Computed values

With MACE-MPA-0 (machine-learned potential), we obtain for VTaNbC$_3$ (No. 156) a C$_{44}$ of 220.8 GPa, a Hill-averaged Poisson ratio of 0.251, a polycrystalline longitudinal elastic wave velocity v$_l$ of 7.778 km s⁻¹, an isotropic aggregate V$_S$ of 4.485 km s⁻¹ and an elastic Debye temperature θ$_D$ of 674.7 K.